According to PET-OMat-S (machine-learned potential), monoclinic Zr3PdNi3As4 (space group Pm) has an E_form of -0.80 eV atom⁻¹.
At the DFT (PBEsol) level, rhombohedral HfZr3VO10 (space group R3m) shows an E_form of -3.24 eV atom⁻¹.
At the DFT (r2SCAN) level, monoclinic CaSnZn2O4 (space group P2/m) shows an E_form of -1.69 eV atom⁻¹.
According to DFT (PBEsol), InSbSeTe2 (space group C2) has an E_form of -0.14 eV atom⁻¹.
At the RPA@r2SCAN level, AgInSn (space group F-43m) shows an E_form of 0.16 eV atom⁻¹.
At the DFT (r2SCAN) level, BaAuGe3 (space group I4mm) shows an E_form of -0.48 eV atom⁻¹.
At the PET-MAD-S 1.6 (machine-learned potential) level, triclinic AgAlIBr3 (space group P1) shows an E_form of -1.08 eV atom⁻¹.
According to N12, ZrAgGe (space group P4/nmm) has an E_form of -0.57 eV atom⁻¹.
At the AM05 level, monoclinic RuRhCo4 (space group C2/m) (remark: doubtful: it includes the strain energy of another functional's geometry) shows an E_form of 0.50 eV atom⁻¹.
At the DFT (PBEsol) level, rhombohedral RbIrF6 (rubidium hexafluoroiridate(V)) (space group R-3m) shows an E_form of -1.92 eV atom⁻¹.
According to r2SCAN+rVV10, orthorhombic LaPtAlGe (space group Cmcm) (remark: doubtful: it includes the strain energy of another functional's geometry) has an E_form of -1.14 eV atom⁻¹.
According to mBEEF, rhombohedral InRhF6 (space group R-3) has an E_form of -2.28 eV atom⁻¹.
According to r2SCAN+D3(BJ), monoclinic C16H10CdN4S4 (space group C2) (remark: doubtful: it includes the strain energy of another functional's geometry) has an E_form of -0.02 eV atom⁻¹.
According to PET-MAD-S 1.6 (machine-learned potential), GaIn2B2P4N (space group Imm2) has an E_form of -0.12 eV atom⁻¹.
According to RPA@r2SCAN, tetragonal Cd2AlO4 (space group I4/mmm) has an E_form of -1.67 eV atom⁻¹.
According to DFT (PBEsol), triclinic Zr2VCo2Cu (space group P1) has an E_form of -0.25 eV atom⁻¹.
According to AM05, monoclinic Li3NbS2Se2 (space group Cc) (remark: doubtful: it includes the strain energy of another functional's geometry) has an E_form of -1.04 eV atom⁻¹.
According to MACE-MPA-0 (machine-learned potential), monoclinic HfZrCo2B6 (space group C2/m) has an E_form of -0.66 eV atom⁻¹.
At the DFT (PBEsol) level, Y2PdSi (space group P21/m) shows an E_form of -0.87 eV atom⁻¹.
According to AM05, Sc4Ir3 (space group R-3m) (remark: doubtful: it includes the strain energy of another functional's geometry) has an E_form of -0.83 eV atom⁻¹.
According to rMS-RPBEl, trigonal Cd6Se5Te (space group P-3m1) (remark: doubtful: it includes the strain energy of another functional's geometry) has an E_form of -0.37 eV atom⁻¹.
At the DFT-LDA level, tetragonal Pb2HgS3 (space group I4/mmm) (remark: doubtful: it includes the strain energy of another functional's geometry) shows an E_form of -0.41 eV atom⁻¹.
At the vdW-DF-cx level, tetragonal Mg2AgAlTe4 (space group I-42m) (remark: doubtful: it includes the strain energy of another functional's geometry) shows an E_form of -0.55 eV atom⁻¹.
According to AM05, rhombohedral Zn2Pb3S3Se2 (space group R-3m) (remark: doubtful: it includes the strain energy of another functional's geometry) has an E_form of -0.48 eV atom⁻¹.